Simulation summary

crystal  system  functional  remark  smallest bonded Ni–Si distance [Å]  longest Ni-Si bond distance [Å]  surface–adsorbate Ni–N bond length [Å]
bare NiSi(010), in the setting Pnma, whose b is the shortest axis  surface Ni atom (bonded to 4 Si, and to N of the adsorbate; 0.3 Å above the adsorbate-free surface's top heavy atom) beside reacted Ta(NMe2)5 (split into C8H24N4Ta (on Ni and Si) and C2H6N (on Ni and Si)), coverage 0.44 per nm²  r2SCAN+rVV10  the thin slab distorts; the surface is metastable, as it has a lower form; other products may be lower  2.23  2.32  2.15